Simulation summary

According to GGA-PBEsol, TaN [P-62m] (-1% biaxial strain in the (0001) plane) has a (0001) out-of-plane strain of 0.520 %.